DFT results

triclinic InGa6As4Sb3 (space group P1), point defect V(As)⁰ (site 1 of 4), relative to the pure elements, supercell of 28 atoms; DFT (LDA) (remark: doubtful: it includes the strain energy of another functional's geometry); defect formation enthalpy ΔHf: 3.08 eV
orthorhombic magnesium orthovanadate (Mg3V2O8) (space group Cmce); hybrid DFT (HSE06); E_form: -2.69 eV per atom
cubic TiTaW2 (space group F-43m); EAM (force field); mean atomic volume: 16.8 Å3/atom
tetragonal Ag2CuSiS4 (space group I-4), point defect V(Cu)⁰, relative to the pure elements, supercell of 32 atoms; hybrid DFT (HSE06) (remark: doubtful: it includes the strain energy of another functional's geometry); defect formation enthalpy ΔHf: 2.05 eV
thortveitite (Sc2Si2O7) (space group C2/m), Se substituting for Sc, 1 in 8; hybrid DFT (HSE06); computed occupied-unoccupied gap: 2.159 eV; total magnetic moment per cell: 1 μ_B; largest local spin magnetic moment μ_spin: 0.319 μ_B
monoclinic PbP2O6 (space group P2_1/c), point defect H(i)⁰, supercell size: 72 atoms; DFT (r2SCAN); total magnetic moment per cell: 1 μ_B; largest local spin magnetic moment μ_spin: 0.226 μ_B
Hf6PtSe2 (space group P-62m), (10-10) surface, 19.2 Å film; DFT (r2SCAN); work function φ: 3.79 eV
orthorhombic CsBeBr3 (space group Cmc2_1); DFT-PBEsol; computed widest DOS gap near the Fermi level EF: 4.556 eV; computed occupied-unoccupied gap: 4.556 eV
rhombohedral Sc4Ru2ZnGa (space group R-3m), (11-20) facet, t_film = 4.6 Å; hybrid DFT (HSE06); D(E) averaged from about 0.2 eV below to about 0.2 eV above EF: 0.711 states/eV per atom
trigonal InGaAl4As6 (space group P3m1), point defect Al(As)⁰ (site 2 of 6), supercell size: 48 atoms; DFT-PBEsol (remark: doubtful); total magnetic moment per cell: 0.108 μ_B; largest local spin magnetic moment μ_spin: 0.014 μ_B
Sb4Te3 (space group R-3m), Br substituting for Te (3-fold site), 1 in 12; DFT (LDA) (remark: doubtful: it includes the strain energy of another functional's geometry); substitutional energy: -0.71 eV
SnGeS2Se2 (space group Cm), sheet, 1 layer; r²SCAN+D3(BJ) (remark: doubtful); electron effective mass m*: 0.37 m₀
monoclinic SnSi2N4 (space group P2_1/m); GFN1-xTB (tight binding) (remark: doubtful: it relaxed to a cell whose proportions differ from the given one's by over 8%); electron effective mass m*: 0.64 m₀
monoclinic ordered Ga0.4Al0.6N (space group C2/m); HSEsol (remark: doubtful); electron effective mass m*: 0.35 m₀
tetragonal Ti2Pd9Ge (space group P4/mmm), point defect Au(Pd) (site 3 of 4), substituted fraction x = 1/36; DFT (r2SCAN); cell length a: 3.900 Å; cell parameter along the c axis: 11.69 Å; average distance from the dopant site to its 12 nearest neighbors: 2.773 Å; atomic volume change ΔΩ/Ω0: 0.368 %
σ-dinickel diphosphate, (010) facet, t_film = 14.7 Å; hybrid DFT (HSE06) (remark: not the ground state); ionisation energy: 8.22 eV
tetragonal Mn2Fe5Al (space group I4/mmm), (100) facet, t_film = 5.8 Å; DFT-PBEsol (remark: doubtful); computed bandgap energy: 0.00 eV
cubic Cu3NiTe4 (space group P-43m), point defect Se(Te), substituted fraction x = 1/16; DFT (r2SCAN); substitutional energy: -0.25 eV
orthorhombic SrAg5Se4 (space group Immm), (100) facet, t_film = 8.4 Å; PET-OMat-S (machine-learned potential); surface energy: 0.33 J m⁻²
orthorhombic SrCa5Zn6 (space group Cmmm); DFT-PBEsol; bulk modulus: 36 GPa
tetragonal BaSr2Zn (space group P4/mmm), (110) facet, t_film = 5.6 Å; DFT (r2SCAN) (remark: doubtful); D(E) averaged from about 0.2 eV below to about 0.2 eV above EF: 1.199 states/eV per atom
Fe4Pd4Ni (space group I4/mmm); HSEsol (remark: doubtful: the run may have ended in a false, metastable or unconverged electronic or spin state); net magnetic moment μ: 1.68 Bohr magnetons per atom
orthorhombic Sr2OTe (space group Cmcm), (110) facet, t_film = 8.1 Å; HISS+SOC; computed bandgap energy: 3.03 eV
tetragonal Fr2SnI4 (space group I4/mmm), (100) facet, t_film = 15.3 Å; hybrid DFT (HSE06); conduction band minimum below the vacuum level: 3.24 eV
orthorhombic Zr4N (space group Cmce); DFT (r2SCAN); mean atomic volume: 19.5 Å3/atom
monoclinic Ba3NF3 (space group P2_1/m), (010) facet, t_film = 8.0 Å; DFT-PBEsol; ionisation energy: 2.15 eV
rhombohedral ordered Ga0.2Al0.8P0.4As0.6 (space group R3m), (11-20) facet, t_film = 5.9 Å; hybrid DFT (HSE06); computed direct gap Eg,dir: 1.003 eV
monoclinic CdSn5S6 (space group C2/m); BEEF-vdW; electron effective mass m*: 0.21 m₀
ScNi7 (space group P-6m2), Fe substituting for Ni (site 3 of 3), 1 in 21; DFT (r2SCAN); D(E) averaged from about 0.4 eV below to about 0.4 eV above EF: 0.984 states/eV per atom; spin polarization P close to the Fermi level: -64.77 %; total magnetic moment per cell: 12.49 μ_B; largest local spin magnetic moment μ_spin: 3.108 μ_B
monoclinic ordered Mg0.5Cd0.5Sn2O3 (space group Cm), point defect V(O)⁰ (next to 1 Mg and 3 Sn), relative to the pure elements, supercell of 36 atoms; rVV10 (remark: doubtful: the cell isn't fully relaxed); defect formation enthalpy ΔHf: 4.36 eV
orthorhombic Nb2W2Mo (space group Fmm2), (110) facet, t_film = 6.5 Å; DFT (r2SCAN); avg. NN distance rNN: 2.640 Å; slab thickness between the outermost nuclei: 5.035 Å; shortest interatomic distance: 2.588 Å
cubic Cs2NaTiCl6 (space group Fm-3m); DFT (r2SCAN); mean atomic volume: 28.2 Å3/atom